According to GAM, a neutral C interstitial in Ag12Zn3Ga (P4/mmm) (32-atom cell) (remark: doubtful) has a density of states within about 0.4 eV of the Fermi level of 0.256 states/eV per atom. According to r2SCAN+D3(BJ), Ba4Te3SeS4 (Cm, #8) has a density of 4.838 g/cm³, a mean distance to the nearest neighbour of 2.697 Å, a lattice constant a of 8.912 Å, a lattice constant b of 8.839 Å, a lattice constant c of 10.36 Å and a β of the conventional cell of 106.6 °. At the r2SCAN+D3(BJ) level, a neutral Pd vacancy (V_Pd) in Rb2PdSSe (Imm2, #44) (35-atom cell) shows a largest spin moment on one atom of 0.324 μB. At the SOGGA11 level, Ni at the Al position (Ni_Al) (site 1 of 2) in AgAl4 (I4/m, #87) (1 in 32) shows a density of states within about 0.4 eV of the Fermi level of 0.353 states/eV per atom.